Calculated properties

Q: What does r2SCAN+rVV10 give for Na2TlBi3 (P-3m1)?
A: The magnetic moment is 0.00 μ_B/atom.

Q: What does HSE06 give for Th3As4 (Pnma, No. 62)?
A: The magnetic moment is 0.00 μ_B/atom.

Task: estimate the r2SCAN+rVV10 result for RbBeP (P63/mmc).
Answer: magnetic moment 0.00 μ_B/atom

Q: What does r2SCAN give for In8CuO8 (Fm-3m, No. 225)?
A: The magnetic moment is 0.00 μ_B/atom.

Task: estimate the r2SCAN+rVV10 result for Bi3In4 (P21/m, No. 11).
Answer: magnetic moment 0.00 μ_B/atom

Task: estimate the r2SCAN result for In11S16 (P-4m2, No. 115).
Answer: magnetic moment 0.00 μ_B/atom

Q: What does r2SCAN give for Mn2NiAl2B2 (P2/m)?
A: The magnetic moment is 0.00 μ_B/atom.

Q: What does r2SCAN give for Zn3Tl2Te4 (C2/c, No. 15)?
A: The magnetic moment is 0.00 μ_B/atom.

Q: What does r2SCAN give for V4NiB4 (Immm) (remark: the magnetic order is undecided)?
A: The magnetic moment is 0.00 μ_B/atom.

Task: estimate the r2SCAN+D3 result for LiBaAsSe3 (P-3).
Answer: magnetic moment 0.00 μ_B/atom

Q: What does HSE06 give for HfTiNb4O8N4 (Pc)?
A: The magnetic moment is 0.00 μ_B/atom.

Q: What does r2SCANh give for indium disilicate (In2Si2O7) (Pnma, No. 62)?
A: The magnetic moment is 0.00 μ_B/atom.